Relaxed structures from a DFT study of Nb on Si's site at the Si core of the basal 30° Shockley partial in SiC (P63mc)

They can include metastable forms and reference structures, such as a clean host or a free molecule. Learned potentials proposed many of the starting structures, and made any amorphous part.

The defect in the perfect supercell (C448NbSi447, charge +1), relaxed in r2SCAN:
896
Lattice="18.6574 -20.1532 -1.5388 18.6574 20.1532 1.5388 0 0 12.3107" pbc="T T T"
Si 17.752 -17.613 0.025
C 17.764 -15.73 0.006
Si 15.984 -15.108 0.002
Si 21.329 -15.108 0.004
C 15.99 -13.225 0
C 21.324 -13.225 0.001
Si 14.212 -12.593 0
Si 19.547 -12.593 0
Si 24.878 -12.595 0
C 14.215 -10.701 0
C 19.546 -10.701 0
C 24.876 -10.701 0
Si 10.661 -10.078 0
Si 15.991 -10.076 0
Si 21.323 -10.076 0
Si 26.653 -10.078 0
C 10.662 -8.189 0
C 15.992 -8.189 0
C 21.322 -8.189 0
C 26.652 -8.189 0
Si 7.11 -7.56 0
Si 12.439 -7.558 0
Si 17.769 -7.557 0
Si 23.099 -7.557 0
Si 28.428 -7.559 0
C 7.111 -5.665 0
C 12.44 -5.663 0
C 17.769 -5.663 0
C 23.098 -5.663 0
C 28.428 -5.664 0
Si 5.337 -5.044 0
Si 10.664 -5.04 0
Si 15.993 -5.039 0
Si 21.322 -5.039 0
Si 26.65 -5.04 0
Si 31.978 -5.044 0
C 5.337 -3.153 0
C 10.664 -3.151 0
C 15.993 -3.151 0
C 21.322 -3.151 0
C 26.65 -3.151 0
C 31.979 -3.151 0
Si 3.565 -2.529 0
Si 8.89 -2.52 0
Si 14.217 -2.519 0
Si 19.545 -2.519 0
Si 24.873 -2.52 0
Si 30.198 -2.521 0
C 35.383 -0.673 0
C 3.562 -0.629 0
C 8.89 -0.625 0
C 14.217 -0.625 0
C 19.545 -0.625 0
C 24.873 -0.625 0
C 30.197 -0.626 0
Si 5.349 0 0
Si 10.667 -0.001 0
Si 15.993 -0.001 0
Si 21.321 -0.001 0
Si 26.647 -0.001 0
Si 31.966 -0.001 0
C 18.657 -18.265 1.543
Si 20.439 -17.63 1.544
C 15.1 -15.738 1.54
C 20.434 -15.739 1.538
Si 18.658 -15.107 1.544
C 13.325 -13.227 1.539
C 18.658 -13.224 1.54
C 23.989 -13.227 1.539
Si 16.879 -12.592 1.54
Si 22.213 -12.593 1.54
C 11.55 -10.701 1.539
C 16.88 -10.701 1.539
C 22.211 -10.701 1.539
Si 13.326 -10.076 1.539
Si 18.657 -10.076 1.539
Si 23.988 -10.076 1.539
C 7.997 -8.19 1.539
C 13.327 -8.189 1.539
C 18.657 -8.189 1.539
C 23.987 -8.189 1.539
C 29.317 -8.19 1.539
Si 9.775 -7.559 1.539
Si 15.104 -7.557 1.539
Si 20.434 -7.557 1.539
Si 25.763 -7.558 1.539
C 9.775 -5.664 1.539
C 15.104 -5.663 1.539
C 20.434 -5.663 1.539
C 25.763 -5.664 1.539
C 31.093 -5.665 1.539
Si 8 -5.041 1.539
Si 13.328 -5.039 1.539
Si 18.657 -5.039 1.539
Si 23.986 -5.039 1.539
Si 29.314 -5.041 1.539
C 8.001 -3.152 1.539
C 13.329 -3.151 1.539
C 18.657 -3.151 1.539
C 23.986 -3.151 1.539
C 29.315 -3.152 1.539
Si 6.228 -2.522 1.54
Si 11.554 -2.52 1.539
Si 16.881 -2.519 1.539
Si 22.209 -2.519 1.539
Si 27.536 -2.521 1.539
Si 32.857 -2.525 1.543
C 6.227 -0.626 1.54
C 11.553 -0.625 1.539
C 16.881 -0.625 1.539
C 22.209 -0.625 1.539
C 27.536 -0.626 1.539
Si 8.006 -0.001 1.539
Si 13.33 -0.001 1.539
Si 18.657 -0.001 1.539
Si 23.984 -0.001 1.539
Si 29.309 -0.001 1.54
C 2.673 1.888 1.542
C 8 1.888 1.539
C 13.329 1.888 1.539
C 18.657 1.888 1.539
C 23.986 1.888 1.539
C 29.314 1.887 1.539
C 34.642 1.888 1.542
Si 4.457 2.524 1.542
Si 9.779 2.519 1.539
Si 15.105 2.519 1.539
Si 20.433 2.519 1.539
Si 25.761 2.519 1.539
Si 31.087 2.52 1.54
C 4.446 4.415 1.54
C 9.775 4.414 1.539
C 15.104 4.414 1.539
C 20.434 4.414 1.539
C 25.764 4.413 1.539
C 31.093 4.413 1.539
Si 8 5.039 1.539
Si 13.328 5.037 1.539
Si 18.657 5.037 1.539
Si 23.986 5.037 1.539
Si 29.315 5.038 1.539
C 7.997 6.926 1.539
C 13.327 6.926 1.539
C 18.657 6.926 1.539
C 23.988 6.926 1.539
C 29.318 6.926 1.539
Si 11.55 7.556 1.539
Si 16.88 7.555 1.539
Si 22.211 7.556 1.539
Si 27.54 7.557 1.539
C 11.549 9.451 1.539
C 16.88 9.452 1.539
C 22.211 9.452 1.539
C 27.542 9.451 1.539
Si 13.326 10.073 1.539
Si 18.657 10.072 1.539
Si 23.989 10.073 1.539
C 13.325 11.963 1.539
C 18.657 11.964 1.539
C 23.99 11.962 1.539
Si 15.1 12.59 1.539
Si 20.434 12.592 1.539
C 15.1 14.487 1.539
C 20.434 14.494 1.539
Si 18.657 15.112 1.539
C 18.657 17.04 1.539
Si 16.837 17.593 1.539
Nb 18.656 20.084 1.539
Si 18.65 -20.148 1.589
C 32.843 -0.627 1.551
Si 2.722 0.005 1.56
Si 34.599 0.004 1.572
C 0.967 -0.673 1.668
Si 17.763 -17.627 3.084
C 17.767 -15.737 3.079
Si 15.988 -15.111 3.079
Si 21.326 -15.113 3.079
C 15.991 -13.226 3.078
C 21.323 -13.227 3.078
Si 14.213 -12.594 3.078
Si 19.547 -12.592 3.079
Si 24.878 -12.595 3.078
C 14.215 -10.701 3.078
C 19.546 -10.7 3.078
C 24.876 -10.701 3.078
Si 10.661 -10.078 3.078
Si 15.992 -10.076 3.078
Si 21.323 -10.075 3.078
Si 26.653 -10.078 3.078
C 10.662 -8.189 3.078
C 15.992 -8.189 3.078
C 21.322 -8.189 3.078
C 26.652 -8.189 3.078
Si 7.11 -7.56 3.078
Si 12.439 -7.558 3.078
Si 17.769 -7.557 3.078
Si 23.099 -7.557 3.078
Si 28.428 -7.559 3.078
C 7.111 -5.665 3.078
C 12.44 -5.663 3.078
C 17.769 -5.663 3.078
C 23.098 -5.663 3.078
C 28.428 -5.664 3.078
Si 5.337 -5.044 3.079
Si 10.664 -5.04 3.078
Si 15.993 -5.039 3.078
Si 21.322 -5.039 3.078
Si 26.65 -5.04 3.078
Si 31.978 -5.045 3.079
C 5.339 -3.154 3.079
C 10.665 -3.151 3.078
C 15.993 -3.151 3.078
C 21.321 -3.151 3.078
C 26.65 -3.152 3.078
C 31.977 -3.154 3.081
Si 3.568 -2.525 3.084
Si 8.89 -2.52 3.078
Si 14.217 -2.519 3.078
Si 19.545 -2.519 3.078
Si 24.872 -2.52 3.078
Si 30.198 -2.522 3.08
C 3.582 -0.627 3.093
C 8.89 -0.625 3.078
C 14.217 -0.625 3.078
C 19.545 -0.625 3.078
C 24.873 -0.625 3.078
C 30.194 -0.626 3.081
C 35.534 -0.629 3.079
Si 5.355 0.001 3.085
Si 10.668 -0.001 3.078
Si 15.994 -0.001 3.078
Si 21.321 -0.001 3.078
Si 26.647 -0.001 3.078
Si 31.962 0 3.088
C 5.338 1.888 3.08
C 10.665 1.888 3.078
C 15.993 1.888 3.078
C 21.322 1.888 3.078
C 26.65 1.887 3.078
C 31.977 1.888 3.08
Si 7.117 2.521 3.079
Si 12.442 2.519 3.078
Si 17.77 2.519 3.078
Si 23.097 2.519 3.078
Si 28.424 2.519 3.078
Si 33.748 2.525 3.084
C 7.11 4.414 3.078
C 12.44 4.413 3.078
C 17.769 4.414 3.078
C 23.099 4.414 3.078
C 28.428 4.413 3.078
Si 5.336 5.04 3.079
Si 10.664 5.038 3.078
Si 15.993 5.037 3.078
Si 21.322 5.037 3.078
Si 26.65 5.037 3.078
Si 31.978 5.04 3.079
C 10.662 6.926 3.078
C 15.992 6.926 3.078
C 21.322 6.926 3.078
C 26.653 6.926 3.078
Si 8.886 7.557 3.078
Si 14.215 7.556 3.078
Si 19.546 7.555 3.078
Si 24.876 7.556 3.078
Si 30.205 7.558 3.078
C 8.884 9.451 3.078
C 14.215 9.451 3.078
C 19.546 9.452 3.078
C 24.877 9.451 3.078
Si 10.661 10.074 3.078
Si 15.992 10.073 3.078
Si 21.323 10.073 3.077
Si 26.654 10.074 3.078
C 15.992 11.964 3.078
C 21.323 11.965 3.077
Si 12.436 12.592 3.078
Si 17.768 12.591 3.077
Si 23.103 12.59 3.078
C 17.768 14.493 3.077
C 23.105 14.486 3.078
Si 15.984 15.1 3.081
Si 21.331 15.1 3.08
C 15.981 16.991 3.086
C 21.337 16.991 3.08
Si 19.568 17.593 3.112
Si 18.653 -20.151 4.616
C 18.656 -18.264 4.616
Si 20.436 -17.631 4.616
C 15.101 -15.739 4.616
C 20.434 -15.74 4.617
Si 18.658 -15.111 4.616
C 13.326 -13.227 4.617
C 18.657 -13.226 4.616
C 23.989 -13.227 4.617
Si 16.88 -12.593 4.617
Si 22.213 -12.594 4.616
C 11.55 -10.701 4.617
C 16.88 -10.701 4.617
C 22.211 -10.701 4.616
Si 13.326 -10.076 4.617
Si 18.657 -10.075 4.617
Si 23.988 -10.077 4.617
C 7.997 -8.19 4.617
C 13.327 -8.189 4.617
C 18.657 -8.188 4.617
C 23.987 -8.189 4.617
C 29.317 -8.19 4.617
Si 9.775 -7.559 4.617
Si 15.104 -7.557 4.617
Si 20.434 -7.557 4.617
Si 25.763 -7.558 4.617
C 9.775 -5.664 4.617
C 15.105 -5.663 4.617
C 20.434 -5.663 4.617
C 25.763 -5.664 4.617
C 31.092 -5.666 4.617
Si 8 -5.041 4.617
Si 13.329 -5.039 4.617
Si 18.657 -5.039 4.617
Si 23.986 -5.039 4.617
Si 29.314 -5.042 4.617
C 8.002 -3.152 4.617
C 13.329 -3.151 4.617
C 18.657 -3.151 4.617
C 23.985 -3.151 4.617
C 29.314 -3.153 4.618
Si 6.229 -2.522 4.618
Si 11.554 -2.52 4.617
Si 16.881 -2.519 4.617
Si 22.209 -2.519 4.616
Si 27.535 -2.521 4.617
Si 32.865 -2.523 4.618
C 0.893 -0.628 4.636
C 6.232 -0.626 4.621
C 11.554 -0.625 4.616
C 16.881 -0.625 4.617
C 22.209 -0.625 4.617
C 27.535 -0.626 4.618
C 32.866 -0.626 4.618
Si 2.675 0 4.622
Si 8.008 -0.001 4.619
Si 13.331 -0.001 4.616
Si 18.657 -0.001 4.617
Si 23.984 -0.001 4.616
Si 29.307 -0.001 4.619
Si 34.638 0 4.623
C 2.668 1.887 4.617
C 8.001 1.888 4.617
C 13.329 1.888 4.617
C 18.657 1.888 4.617
C 23.986 1.888 4.616
C 29.313 1.888 4.617
C 34.646 1.888 4.617
Si 4.449 2.521 4.618
Si 9.779 2.52 4.617
Si 15.106 2.519 4.617
Si 20.433 2.519 4.617
Si 25.761 2.519 4.617
Si 31.087 2.521 4.618
C 4.444 4.413 4.617
C 9.775 4.414 4.617
C 15.104 4.414 4.617
C 20.434 4.414 4.617
C 25.763 4.413 4.617
C 31.092 4.414 4.617
Si 8 5.039 4.617
Si 13.328 5.037 4.617
Si 18.657 5.036 4.617
Si 23.986 5.037 4.616
Si 29.314 5.039 4.617
C 7.997 6.926 4.617
C 13.327 6.926 4.617
C 18.657 6.926 4.616
C 23.987 6.926 4.616
C 29.317 6.926 4.617
Si 11.55 7.556 4.617
Si 16.88 7.555 4.617
Si 22.211 7.556 4.616
Si 27.54 7.557 4.617
C 11.549 9.451 4.617
C 16.88 9.451 4.617
C 22.211 9.452 4.616
C 27.542 9.451 4.617
Si 13.325 10.073 4.617
Si 18.657 10.072 4.616
Si 23.989 10.073 4.617
C 13.325 11.962 4.617
C 18.657 11.964 4.616
C 23.989 11.963 4.617
Si 15.101 12.589 4.618
Si 20.435 12.59 4.617
C 15.1 14.485 4.619
C 20.435 14.487 4.617
Si 18.656 15.1 4.622
C 18.653 16.991 4.627
Si 16.875 17.624 4.621
Si 17.763 -17.627 6.148
C 17.767 -15.737 6.154
Si 15.988 -15.111 6.154
Si 21.326 -15.113 6.154
C 15.991 -13.226 6.155
C 21.323 -13.227 6.155
Si 14.213 -12.594 6.155
Si 19.547 -12.592 6.155
Si 24.878 -12.595 6.155
C 14.215 -10.701 6.155
C 19.546 -10.7 6.155
C 24.876 -10.701 6.155
Si 10.661 -10.078 6.155
Si 15.992 -10.076 6.155
Si 21.323 -10.075 6.155
Si 26.653 -10.078 6.155
C 10.662 -8.189 6.155
C 15.992 -8.189 6.155
C 21.322 -8.189 6.155
C 26.652 -8.19 6.155
Si 7.11 -7.56 6.155
Si 12.439 -7.558 6.155
Si 17.769 -7.557 6.155
Si 23.099 -7.557 6.155
Si 28.428 -7.56 6.155
C 7.11 -5.664 6.155
C 12.44 -5.663 6.156
C 17.769 -5.663 6.155
C 23.098 -5.663 6.155
C 28.427 -5.665 6.155
Si 5.335 -5.042 6.155
Si 10.665 -5.04 6.155
Si 15.993 -5.039 6.156
Si 21.322 -5.039 6.155
Si 26.65 -5.041 6.155
Si 31.979 -5.043 6.155
C 5.335 -3.152 6.155
C 10.665 -3.152 6.155
C 15.993 -3.151 6.156
C 21.321 -3.151 6.155
C 26.649 -3.152 6.155
C 31.98 -3.153 6.155
Si 3.562 -2.522 6.155
Si 8.892 -2.521 6.155
Si 14.217 -2.519 6.156
Si 19.545 -2.519 6.155
Si 24.872 -2.52 6.155
Si 30.2 -2.521 6.155
C 3.562 -0.627 6.155
C 8.893 -0.626 6.155
C 14.217 -0.625 6.155
C 19.545 -0.625 6.155
C 24.872 -0.625 6.155
C 30.201 -0.626 6.155
C 35.535 -0.627 6.155
Si 5.342 -0.001 6.155
Si 10.669 -0.001 6.155
Si 15.994 -0.001 6.155
Si 21.321 -0.001 6.155
Si 26.645 -0.001 6.155
Si 31.974 -0.001 6.155
C 5.335 1.887 6.155
C 10.665 1.888 6.155
C 15.993 1.888 6.155
C 21.322 1.888 6.155
C 26.649 1.888 6.155
C 31.979 1.888 6.155
Si 7.114 2.52 6.155
Si 12.442 2.519 6.155
Si 17.77 2.519 6.155
Si 23.097 2.519 6.155
Si 28.423 2.52 6.155
Si 33.753 2.522 6.155
C 7.109 4.414 6.155
C 12.44 4.414 6.155
C 17.769 4.414 6.155
C 23.099 4.414 6.155
C 28.427 4.414 6.155
Si 5.334 5.039 6.155
Si 10.664 5.038 6.155
Si 15.993 5.036 6.155
Si 21.322 5.037 6.155
Si 26.65 5.038 6.155
Si 31.979 5.04 6.155
C 10.662 6.926 6.155
C 15.992 6.926 6.155
C 21.322 6.926 6.155
C 26.652 6.926 6.155
Si 8.886 7.557 6.155
Si 14.215 7.555 6.155
Si 19.546 7.555 6.155
Si 24.875 7.556 6.155
Si 30.205 7.558 6.155
C 8.884 9.451 6.155
C 14.214 9.45 6.155
C 19.546 9.451 6.155
C 24.877 9.451 6.155
Si 10.66 10.074 6.155
Si 15.991 10.071 6.156
Si 21.323 10.072 6.155
Si 26.654 10.074 6.155
C 15.991 11.961 6.156
C 21.324 11.963 6.155
Si 12.435 12.592 6.156
Si 17.767 12.588 6.156
Si 23.102 12.592 6.155
C 17.766 14.485 6.157
C 23.101 14.489 6.155
Si 15.988 15.107 6.157
Si 21.326 15.109 6.156
C 15.988 16.999 6.156
C 21.325 17.002 6.156
Si 19.549 17.627 6.163
Si 18.65 -20.148 7.643
C 18.657 -18.265 7.689
Si 20.439 -17.63 7.689
C 15.1 -15.738 7.693
C 20.434 -15.739 7.695
Si 18.658 -15.107 7.689
C 13.325 -13.227 7.694
C 18.658 -13.224 7.693
C 23.989 -13.227 7.694
Si 16.879 -12.592 7.694
Si 22.213 -12.593 7.693
C 11.55 -10.701 7.694
C 16.88 -10.701 7.694
C 22.211 -10.701 7.694
Si 13.326 -10.076 7.694
Si 18.657 -10.076 7.694
Si 23.988 -10.076 7.694
C 7.997 -8.19 7.694
C 13.327 -8.189 7.694
C 18.657 -8.189 7.694
C 23.987 -8.189 7.694
C 29.317 -8.19 7.694
Si 9.775 -7.559 7.694
Si 15.104 -7.557 7.694
Si 20.434 -7.557 7.694
Si 25.763 -7.558 7.694
C 9.775 -5.664 7.694
C 15.105 -5.663 7.694
C 20.434 -5.663 7.694
C 25.763 -5.664 7.694
C 31.092 -5.666 7.693
Si 8 -5.041 7.694
Si 13.329 -5.039 7.694
Si 18.657 -5.039 7.694
Si 23.986 -5.039 7.694
Si 29.314 -5.042 7.694
C 8.002 -3.152 7.694
C 13.329 -3.151 7.694
C 18.657 -3.151 7.694
C 23.985 -3.151 7.694
C 29.314 -3.153 7.693
Si 6.229 -2.522 7.692
Si 11.554 -2.52 7.694
Si 16.881 -2.519 7.694
Si 22.209 -2.519 7.694
Si 27.535 -2.521 7.694
Si 32.865 -2.523 7.692
C 0.893 -0.628 7.674
C 6.232 -0.626 7.69
C 11.554 -0.625 7.695
C 16.881 -0.625 7.694
C 22.209 -0.625 7.694
C 27.535 -0.626 7.693
C 32.866 -0.626 7.693
Si 2.675 0 7.688
Si 8.008 -0.001 7.692
Si 13.331 -0.001 7.694
Si 18.657 -0.001 7.694
Si 23.984 -0.001 7.694
Si 29.307 -0.001 7.692
Si 34.638 0 7.687
C 2.668 1.887 7.694
C 8.001 1.888 7.694
C 13.329 1.888 7.694
C 18.657 1.888 7.694
C 23.986 1.888 7.694
C 29.313 1.888 7.693
C 34.646 1.888 7.693
Si 4.449 2.521 7.693
Si 9.779 2.519 7.694
Si 15.106 2.519 7.694
Si 20.433 2.519 7.694
Si 25.761 2.519 7.694
Si 31.087 2.521 7.692
C 4.444 4.413 7.694
C 9.775 4.414 7.694
C 15.104 4.414 7.694
C 20.434 4.414 7.694
C 25.763 4.413 7.694
C 31.092 4.414 7.694
Si 8 5.039 7.694
Si 13.328 5.037 7.694
Si 18.657 5.036 7.694
Si 23.986 5.037 7.694
Si 29.314 5.039 7.694
C 7.997 6.926 7.694
C 13.327 6.926 7.694
C 18.657 6.926 7.694
C 23.987 6.926 7.694
C 29.317 6.926 7.694
Si 11.55 7.556 7.694
Si 16.88 7.555 7.694
Si 22.211 7.556 7.694
Si 27.54 7.557 7.694
C 11.549 9.451 7.694
C 16.88 9.45 7.694
C 22.211 9.451 7.694
C 27.542 9.451 7.694
Si 13.326 10.073 7.694
Si 18.657 10.071 7.694
Si 23.989 10.073 7.694
C 13.325 11.962 7.694
C 18.657 11.962 7.694
C 23.989 11.963 7.694
Si 15.101 12.59 7.694
Si 20.435 12.591 7.694
C 15.1 14.487 7.694
C 20.434 14.489 7.694
Si 18.657 15.106 7.694
C 18.655 16.997 7.694
Si 16.878 17.629 7.694
Si 17.752 -17.613 9.208
C 17.764 -15.729 9.227
Si 15.984 -15.108 9.231
Si 21.329 -15.108 9.229
C 15.99 -13.225 9.233
C 21.324 -13.225 9.232
Si 14.212 -12.593 9.233
Si 19.546 -12.593 9.233
Si 24.878 -12.595 9.233
C 14.215 -10.701 9.233
C 19.546 -10.701 9.233
C 24.876 -10.701 9.233
Si 10.661 -10.078 9.233
Si 15.991 -10.076 9.233
Si 21.323 -10.076 9.233
Si 26.653 -10.078 9.233
C 10.662 -8.189 9.233
C 15.992 -8.189 9.233
C 21.322 -8.189 9.233
C 26.652 -8.189 9.233
Si 7.11 -7.56 9.233
Si 12.439 -7.558 9.233
Si 17.769 -7.557 9.233
Si 23.099 -7.557 9.233
Si 28.428 -7.559 9.233
C 7.111 -5.665 9.233
C 12.44 -5.663 9.233
C 17.769 -5.663 9.233
C 23.098 -5.663 9.233
C 28.428 -5.664 9.233
Si 5.337 -5.044 9.232
Si 10.664 -5.04 9.233
Si 15.993 -5.039 9.233
Si 21.322 -5.039 9.233
Si 26.65 -5.04 9.233
Si 31.978 -5.045 9.231
C 5.338 -3.154 9.231
C 10.665 -3.151 9.233
C 15.993 -3.151 9.233
C 21.321 -3.151 9.233
C 26.65 -3.152 9.233
C 31.977 -3.154 9.23
Si 3.568 -2.525 9.226
Si 8.89 -2.52 9.233
Si 14.217 -2.519 9.233
Si 19.545 -2.519 9.233
Si 24.872 -2.52 9.233
Si 30.198 -2.522 9.231
C 3.582 -0.627 9.218
C 8.89 -0.625 9.233
C 14.217 -0.625 9.233
C 19.545 -0.625 9.233
C 24.873 -0.625 9.233
C 30.194 -0.626 9.229
C 35.534 -0.629 9.23
Si 5.355 0.001 9.226
Si 10.668 -0.001 9.233
Si 15.994 -0.001 9.233
Si 21.321 -0.001 9.233
Si 26.647 -0.001 9.233
Si 31.962 0 9.223
C 5.338 1.888 9.231
C 10.665 1.888 9.233
C 15.993 1.888 9.233
C 21.322 1.888 9.233
C 26.65 1.887 9.233
C 31.977 1.888 9.23
Si 7.117 2.521 9.232
Si 12.442 2.519 9.233
Si 17.77 2.519 9.233
Si 23.097 2.519 9.233
Si 28.424 2.519 9.233
Si 33.748 2.525 9.226
C 7.11 4.414 9.233
C 12.44 4.413 9.233
C 17.769 4.414 9.233
C 23.099 4.414 9.233
C 28.428 4.413 9.233
Si 5.336 5.04 9.231
Si 10.664 5.037 9.233
Si 15.993 5.036 9.233
Si 21.322 5.037 9.233
Si 26.65 5.037 9.233
Si 31.978 5.04 9.232
C 10.662 6.926 9.233
C 15.992 6.926 9.233
C 21.322 6.926 9.233
C 26.653 6.926 9.233
Si 8.886 7.557 9.233
Si 14.215 7.555 9.233
Si 19.546 7.555 9.233
Si 24.876 7.556 9.233
Si 30.205 7.558 9.233
C 8.884 9.451 9.233
C 14.214 9.451 9.233
C 19.546 9.451 9.233
C 24.877 9.451 9.233
Si 10.66 10.074 9.233
Si 15.991 10.071 9.233
Si 21.323 10.072 9.233
Si 26.654 10.074 9.233
C 15.991 11.961 9.232
C 21.324 11.963 9.233
Si 12.435 12.592 9.233
Si 17.767 12.588 9.232
Si 23.102 12.592 9.233
C 17.766 14.485 9.231
C 23.101 14.489 9.233
Si 15.988 15.107 9.231
Si 21.326 15.109 9.232
C 15.988 16.999 9.232
C 21.325 17.002 9.232
Si 19.549 17.627 9.225
C 0.967 -0.673 10.642
Si 34.599 0.004 10.739
C 18.657 -18.18 10.771
Si 20.466 -17.613 10.772
C 15.102 -15.739 10.772
C 20.442 -15.73 10.772
Si 18.657 -15.112 10.772
C 13.326 -13.227 10.772
C 18.657 -13.228 10.772
C 23.989 -13.226 10.772
Si 16.879 -12.593 10.772
Si 22.213 -12.593 10.772
C 11.55 -10.702 10.772
C 16.88 -10.701 10.772
C 22.211 -10.701 10.772
Si 13.326 -10.076 10.772
Si 18.657 -10.075 10.772
Si 23.988 -10.076 10.772
C 7.997 -8.19 10.772
C 13.327 -8.189 10.772
C 18.657 -8.189 10.772
C 23.987 -8.189 10.772
C 29.317 -8.19 10.772
Si 9.775 -7.559 10.772
Si 15.104 -7.557 10.772
Si 20.434 -7.557 10.772
Si 25.764 -7.558 10.772
C 9.775 -5.664 10.772
C 15.104 -5.663 10.772
C 20.434 -5.663 10.772
C 25.763 -5.664 10.772
C 31.093 -5.665 10.771
Si 8 -5.041 10.772
Si 13.328 -5.039 10.772
Si 18.657 -5.039 10.772
Si 23.986 -5.039 10.772
Si 29.314 -5.041 10.772
C 8.001 -3.152 10.772
C 13.329 -3.151 10.772
C 18.657 -3.151 10.772
C 23.986 -3.151 10.772
C 29.315 -3.152 10.771
Si 6.228 -2.522 10.771
Si 11.554 -2.52 10.772
Si 16.881 -2.519 10.772
Si 22.209 -2.519 10.772
Si 27.536 -2.521 10.772
Si 32.857 -2.525 10.767
C 6.227 -0.626 10.771
C 11.553 -0.625 10.772
C 16.881 -0.625 10.772
C 22.209 -0.625 10.772
C 27.536 -0.626 10.772
C 32.842 -0.627 10.76
Si 2.722 0.005 10.75
Si 8.006 -0.001 10.772
Si 13.33 -0.001 10.772
Si 18.657 -0.001 10.772
Si 23.984 -0.001 10.772
Si 29.309 -0.001 10.771
C 2.673 1.888 10.769
C 8 1.888 10.772
C 13.329 1.888 10.772
C 18.657 1.888 10.772
C 23.986 1.888 10.772
C 29.314 1.887 10.772
C 34.642 1.888 10.769
Si 4.457 2.524 10.769
Si 9.779 2.519 10.772
Si 15.105 2.519 10.772
Si 20.433 2.519 10.772
Si 25.761 2.519 10.772
Si 31.087 2.52 10.771
C 4.446 4.415 10.771
C 9.775 4.414 10.772
C 15.104 4.414 10.772
C 20.434 4.414 10.772
C 25.764 4.413 10.772
C 31.093 4.413 10.772
Si 8 5.039 10.772
Si 13.328 5.037 10.772
Si 18.657 5.036 10.772
Si 23.986 5.037 10.772
Si 29.315 5.038 10.772
C 7.997 6.926 10.772
C 13.327 6.926 10.772
C 18.657 6.926 10.772
C 23.988 6.926 10.772
C 29.318 6.926 10.772
Si 11.55 7.556 10.772
Si 16.88 7.555 10.772
Si 22.211 7.556 10.772
Si 27.54 7.557 10.772
C 11.549 9.451 10.772
C 16.88 9.451 10.772
C 22.211 9.452 10.772
C 27.542 9.451 10.772
Si 13.325 10.073 10.772
Si 18.657 10.072 10.772
Si 23.989 10.073 10.771
C 13.325 11.962 10.772
C 18.657 11.964 10.772
C 23.989 11.963 10.771
Si 15.101 12.589 10.77
Si 20.435 12.59 10.771
C 15.1 14.485 10.769
C 20.435 14.487 10.771
Si 18.656 15.1 10.766
C 18.653 16.991 10.761
Si 16.875 17.624 10.767
C 5.336 1.888 12.311
C 10.664 1.888 12.311
C 15.993 1.888 12.311
C 21.322 1.888 12.311
C 26.65 1.887 12.311
C 31.979 1.887 12.311
Si 7.117 2.52 12.311
Si 12.442 2.519 12.311
Si 17.769 2.519 12.311
Si 23.097 2.519 12.311
Si 28.425 2.519 12.311
Si 33.75 2.523 12.31
C 7.11 4.414 12.311
C 12.44 4.414 12.311
C 17.769 4.414 12.311
C 23.099 4.413 12.311
C 28.428 4.413 12.311
Si 5.336 5.041 12.311
Si 10.664 5.037 12.311
Si 15.993 5.037 12.311
Si 21.322 5.037 12.311
Si 26.651 5.037 12.311
Si 31.979 5.04 12.311
C 10.662 6.926 12.311
C 15.992 6.926 12.311
C 21.322 6.926 12.311
C 26.653 6.926 12.311
Si 8.886 7.557 12.311
Si 14.215 7.556 12.311
Si 19.546 7.555 12.311
Si 24.876 7.556 12.31
Si 30.205 7.558 12.311
C 8.884 9.451 12.311
C 14.215 9.451 12.311
C 19.546 9.452 12.311
C 24.877 9.451 12.31
Si 10.661 10.074 12.311
Si 15.992 10.073 12.31
Si 21.323 10.073 12.311
Si 26.654 10.074 12.311
C 15.992 11.964 12.31
C 21.323 11.965 12.311
Si 12.436 12.592 12.31
Si 17.768 12.591 12.311
Si 23.103 12.59 12.31
C 17.768 14.493 12.311
C 23.105 14.486 12.31
Si 15.984 15.1 12.306
Si 21.331 15.101 12.308
C 15.981 16.991 12.302
C 21.337 16.991 12.308
Si 19.568 17.593 12.276
